{"compound": "monoclinic InGa5PAs5", "space_group": "Pm, #6", "system": "Cd(Ga) center (site 4 of 5), site fraction 1/10", "method": "r²SCAN", "cell length a [Å]": 7.015, "lattice constant b [Å]": 4.048, "length of lattice vector c [Å]": 9.974, "⟨d⟩ from the doped site to its 4 NNs [Å]": 2.590, "volumetric strain based on volume per atom [%]": 1.628}